First-principles data

the reaction Ir(EtCp)(chd)* → Ir(EtCp)* + chd* on Ir(111) precovered with 7.4 O per nm², 1.61 nm² cell, chd: 1,3-cyclohexadiene / harmonic transition-state theory on RPBE//rev-vdW-DF2 (remark: includes a transfer of charge that depends on the cell, and is probably overstated; an adsorbed state may be short-lived; DFT didn't follow the whole path; may be too fast, as any rise to the separated fragments isn't counted; the reactant is unbound in this method, so this means little) / log10(kf/s⁻¹) at 200 °C: -9.2 / log10(kf/s⁻¹) at 300 °C: -5.4 / log10(kf/s⁻¹) at 400 °C: -2.8
bare Cu(100) slab, Si atom (in Cl5Si2; bonded to 3 Cl and Si) of reacted Si2Cl6 (split into Cl5Si2 (on Cu) and Cl (on Cu)), surface coverage 0.99 nm⁻² / RPBE ΔSCF on r²SCAN+rVV10 geometries (remark: its lab check passed, but had no case like this; other products may be lower) / Si 2p3/2 core-level binding energy relative to EF (calibrated against one experimental peak): 102.10 eV
bare Ru(10-10), ordered monolayer of the carboxylic acid C13H26O2 (R-COOH → RCOO* + ½ H2, R = dodecyl) / optB88-vdW on rev-vdW-DF2 geometries (remark: this kind of calculation missed its lab check) / molecular surface concentration (3.49 or 4.36, whichever has the lower energy per molecule): 4.36 molecules/nm²
wurtzite aluminum nitride in P6_3mc, Zr_Al-Sc_Al pair, charge state +1 / r²SCAN / q_Bader(N) for one atom 1.3 Å from the defect center: -2.05 e / q_Bader(N) for one atom 2.0 Å from the defect center: -2.25 e / q_Bader(N) for one atom 2.6 Å from the defect center: -2.19 e / q_Bader(N) for one atom 2.7 Å from the defect center: -2.19 e / q_Bader(Al) for one atom 2.7 Å from the defect center: 2.40 e / q_Bader(Al) for one atom 2.8 Å from the defect center: 2.40 e